First-principles data

1. monoclinic InAl3P3As (010) [Cm], 9.9 Å thick film: N12-SX ionization potential 5.9 eV
2. tetragonal vanadyl phosphate [P4/nmm], 2D form, 2 layers thick: r²SCAN ionization potential 8.0 eV
3. tetragonal ThNiSi (110) [I41md], 4.3 Å thick film: r2SCAN+rVV10 ionization potential 3.3 eV
4. trigonal Cd6Se5Te (10-10) [P31m], 13.1 Å thick film: N12 ionization potential 5.4 eV
5. cadmium iodide, 2D form: optPBE-vdW ionization potential 6.5 eV
6. trigonal BaMnP2Se8 (11-20) [P-3], 9.1 Å thick film: HSE12s (remark: doubtful) ionization potential 5.8 eV
7. RbHgTlCl6 [P312], (11-20) surface, 10.2 Å film: r²SCAN ionization potential 7.7 eV
8. orthorhombic bismuth trifluoride (110) [Cmcm], 13.7 Å thick film: r²SCAN ionization potential 7.8 eV
9. orthorhombic InBiO4 (010) [Cmmm], 10.6 Å thick film: WC ionization potential 7.3 eV
10. trigonal HfSn2Se6 [P-31m], 2D form, 3 layers thick: HSE12s ionization potential 6.8 eV
11. Ga2SeS, neutral gallium vacancy (next to 1 Ga, 2 S and 1 Se) in a sheet, simulation box of 32 atoms: HSE (remark: doubtful) ionization potential 6.2 eV
12. Hf2PtSe4Te2, neutral platinum antisite on the selenium site (site 3 of 4) in a sheet, simulation box of 27 atoms: HISS (remark: doubtful) ionization potential 5.5 eV
13. Ga3Al2P3Sb2 [R3m], (11-20) surface, 8.1 Å film: optPBE-vdW ionization potential 5.2 eV
14. ScInS3, scandium-site yttrium in a sheet, 1/4 substitution: GGA-PBEsol (remark: doubtful) ionization potential 6.4 eV
15. orthorhombic SiGe (100) [Pnnm], 11.1 Å thick hydrogen-passivated film: HSEsol ionization potential 5.2 eV
16. Ag2SO3 [P21/c], (001) surface, 4.7 Å film: GGA-PBEsol ionization potential 5.9 eV
17. Rb2NbO3F, film with its surfaces parallel to the (100) planes, around 10 angstroms thick, outermost rubidium swapped out for cesium: HSEsol ionization potential 4.6 eV
18. cubic Rb2AgRhCl6 (110) [Fm-3m], 14.0 Å thick film: HSE ionization potential 7.0 eV
19. monoclinic Ga4SiO8 (001) [C2/m], 15.1 Å thick film: HISS ionization potential 8.4 eV
20. monoclinic Hf2S3Se [Pm], 2D form, 2 layers thick: r2SCAN+rVV10 ionization potential 6.3 eV
21. hexagonal lithium sulfide (11-20) [P63/mmc], 5.8 Å thick film: HSE06@PBE ionization potential 5.7 eV
22. powellite (calcium molybdate), (001) slab, 8.5 Å thick film: r2SCAN+rVV10 ionization potential 7.8 eV
23. Na3Ba3As2Bi [P-62m], (10-10) surface, 14.2 Å film: HSE ionization potential 2.3 eV
24. Ba2MgAsSb, film with its surfaces parallel to the (100) planes, around 10 Å in thickness, indices relative to the ordered structure's axes, outermost Ba exchanged for Sr: HSE ionization potential 3.9 eV